Computed values

- Ag2Se in I4/mmm: WC (remark: doubtful: it includes the strain energy of another functional's geometry) energy per atom referenced to the Cmcm structure 17.07 meV/atom